AlNa₂ScSe₃Te (C2/m) by PET-OMat-S (machine-learned potential) => VRH shear modulus G 24.01 GPa, VRH Young's modulus 59.94 GPa, highest zone-center phonon frequency of the computed cell 325.7 cm-1, mixing enthalpy with respect to P2/m Na₂AlScTe₄ and P2/m Na₂AlScSe₄ 22.45 meV/atom, Voigt-Reuss-Hill Poisson ratio ν_VRH 0.248, longitudinal wave speed c_L in a polycrystal 4.173 km/s
Cu₂MgS₄Si (I4̄2m) by PET-OMAD-S (machine-learned potential) => lowest q = 0 optical phonon frequency ν_opt (minus sign if imaginary) 84.88 cm-1